crystal, space group, case, theory, remark, result
gas-phase dissociation Ni(dmamp) → Ni + dmamp, -, dmamp: 1-dimethylamino-2-methyl-2-propoxo, B2GP-PLYP-D3(BJ)//ωB97X-D3(BJ), not checked against measurements; the double hybrid and the other functionals disagree; spin-contaminated; an electronic state is unsure, 0 K bond dissociation energy 2.79 eV
electron-attachment-induced cleavage of vapor-phase CHF2CHF into neutral CHF2CF and the atomic hydrogen anion, -, "parent molecule: 1,2,2-trifluoroethyl radical", PBE0-D3(BJ)//ωB97X-D3(BJ), not checked against measurements, thermochemical threshold at 0 K 3.68 eV
Cu, No. 225, "atomic hydrogen adsorbed on the (100) surface, unreconstructed, with the step along [011], on the vicinal (9 -1 1) surface with terraces 11.4 Å wide, one H per 7.6 Å of step, with H in the terrace's middle, bonded to 1 Cu of the terrace", GGA-PBEsol, not checked against measurements; on a coarse k-mesh; may be a saddle, E − E(most stable mid-terrace site) 0.70 eV
amorphous SiO2 film surface with an areal OH density of 4.1/nm², -, "reaction O-H* + HfCl4 → O-HfCl3* + HCl, 1.45 nm² cell, gas at 10 Pa", transition-state theory on rev-vdW-DF2//r2SCAN+rVV10, this method missed its lab check on sticking probabilities; one patch of a glass that a learned potential made; the slab has a lower form, "Arrhenius activation energy for reaction from the adsorbed state (250 °C) 0.44 eV; log k (base 10, k in s⁻¹) for the surface reaction from the adsorbed state at 250 °C 8.3; log10 k_r (reverse reaction, k_r in s⁻¹) at 250 °C 9.6; log10 of the reaction probability at 250 °C -0.4"
gas-phase reaction Ru(cyclo[CHCHCHCHN])(EtCp) + Si(OH)(NH2)3 → Ru(cyclo[CHCHCHCHN])(OSi(NH2)3) + EtCpH, -, second reactant: a molecular model of a silanol on nitride; surface modeled: silicon nitride; EtCpH: 1-ethylcyclopentadiene, ωB97M-V//ωB97X-D3(BJ), "not checked against measurements; the saddle lies below the separated products; another of the model's groups binds in the highest saddle, which may lie too low; part of the path wasn't followed, so the barrier may be higher", enthalpic barrier at 298 K from infinitely separated reactants along the singlet reaction path 165.9 kJ mol⁻¹
amorphous Ga-Zn oxide (Ga:Zn = 5:1), -, "Ga atom (bonded to 5 O; 1.96 Å from the defect) at an O vacancy (charge +2; the missing O was bonded to 2 Ga and 1 Zn; nearest metals Ga at 2.0 Å, Zn at 2.4 Å, Ga at 2.9 Å, Ga at 3.0 Å and Ga at 3.1 Å)", HSE06 on r2SCAN geometries, such values missed their lab check; a learned potential made the glass; includes a lasting rearrangement of the glass, C_Q (e²qQ/h) of ⁷¹Ga -14.5 MHz
Ta(N(CH3)2)(NH2) adsorbed on N-terminated ε-TaN(10-11), -, -, rev-vdW-DF2, -, nearest surface N distance from adsorbate Ta 2.31 angstrom; shortest Ta_ads–Ta_surf distance 2.74 angstrom; nearest surface Ta distance from adsorbate N 2.19 angstrom; longest intra-adsorbate Ta-N bond length 2.19 angstrom; longest intra-adsorbate C-N bond length 1.48 angstrom; length of the Ta–C bond in the adsorbed state 2.59 angstrom
dissociation of adsorbed CH2CHCHCH2 into adsorbed CH2CHCCH2 and H on Ru(10-15), -, -, harmonic transition-state theory on optB88-vdW//rev-vdW-DF2, the same calculation in rev-vdW-DF2 missed its lab check on barriers, "log10 of the forward rate constant in s⁻¹ at 200 °C 2.9; log10 of the forward rate constant in s⁻¹ at 300 °C 4.6; log10 of the forward rate constant in s⁻¹ at 400 °C 5.8; log10 k_b (s⁻¹ per site, unit coverages) at 300 °C 7.2; log₁₀ of the surface reaction probability per collision from the gas phase at 300 °C 0.0"
"HCl adsorbed on GaN(0001), with H on three in four of the top Ga atoms", -, "coverage 0.95 per nm², reacted: split into Cl (on Ga) and H2 (with H from the surface, unbound), 1 Cl-H bond opened", RPBE-D3//r2SCAN+rVV10, not checked against measurements; the slab has an unscreened polarization field; other products may be lower, reactive adsorption energy E_ads vs. gas-phase adsorbate (more negative = stronger binding) -1.32 eV
"heavily beryllium-doped GaN (P63mc, 6.25% of the gallium replaced, 2.7×10²¹ dopant atoms/cm³)", -, "periodic array of neutral dopants, at the undoped r2SCAN lattice, no spin-orbit coupling", HSE06 on r2SCAN geometries, this method missed its lab check, "Moss–Burstein shift from rigid-band doping of the pure host to the same hole concentration 0.499 eV; Drude effective mass for an equal density of holes in the rigid bands of the undoped host 1.36 m_0; unscreened ħω_p (undoped host, rigid bands, same hole concentration) 1.67 eV"
the gas-phase dissociative electron attachment e⁻ + LaCl2(OiPr) → LaCl2 + OiPr⁻, -, -, B2GP-PLYP-D3(BJ)//ωB97X-D3(BJ), not checked against measurements, thermochemical threshold at 0 K 3.27 eV
elementary step NH2* + O* → NH* + OH* on Co(0001), -, -, harmonic transition-state theory on optB88-vdW//rev-vdW-DF2, the same calculation in rev-vdW-DF2 missed its lab check on barriers, "log10 k_fwd (s⁻¹ per site, unit coverages) at 200 °C 4.8; log10 k_fwd (s⁻¹ per site, unit coverages) at 300 °C 6.2; log10 k_fwd (s⁻¹ per site, unit coverages) at 400 °C 7.2; log10 k_b (s⁻¹ per site, unit coverages) at 300 °C 4.9"
LaPdCd, No. 189, r2SCAN structure, PBEsol + Boltzmann transport with a constant mean free path, not checked against measurements, "orbital contribution to the transverse MR ratio (3-axis avg., B·λ = 100 T·nm) 3.2 %; orbital contribution to the transverse MR ratio (3-axis avg., B·λ = 1000 T·nm) 69 %; orbital LMR at B × MFP = 100 T nm (mean of three axes) 1.7 %; orbital LMR at B × MFP = 1000 T nm (mean of three axes) 29 %"
beta-Si3N4, No. 176, "point defect Ti_{Si}, charge -1, spin 1/2, about Cs symmetry, nucleus: Si with 4 N at 1.68 to 1.76 Å, 3.0 Å from the atom with the most spin, mean of 2 alike", r2SCAN on HSE06 geometries, -, Voronoi atomic spin population ρ 0.018 electrons
amorphous In-Ga-Zn oxide (In:Ga:Zn = 3:1:1), -, "O atom (bonded to 3 In and 1 Zn; 3.96 Å from the defect) at an O vacancy holding one H (charge +1; as H on metal; the missing O was bonded to 1 In and 3 Zn; nearest metals Zn at 2.0 Å, Zn at 2.1 Å, Zn at 2.4 Å, In at 2.5 Å and In at 3.0 Å)", r²SCAN, "not checked against measurements; a learned potential made the glass; without the cell's charged background, about 0.2 eV higher per unit of positive charge; with the core hole its sign may differ", initial-state O 1s core-level shift (CLS) from the mean O binding energy in the defect-free film 0.28 eV; initial-state O 1s core-level shift (CLS) from the same atom's binding energy in the pristine structure 0.07 eV
isolated neutral Fe–Br diatomic system, -, "lowest electronic state found, the interaction energy over the bare nuclei's repulsion", scalar-relativistic r2SCAN, not checked against measurements, screening function χ at an internuclear separation of 0.6 Å 0.0378; screening function χ at an internuclear separation of 0.7 Å 0.0260; screening function χ at an internuclear separation of 0.8 Å 0.0177; screening function χ at an internuclear separation of 0.9 Å 0.0119; screening function χ at an internuclear separation of 1 Å 0.00807; screening function χ at an internuclear separation of 1.1 Å 0.00554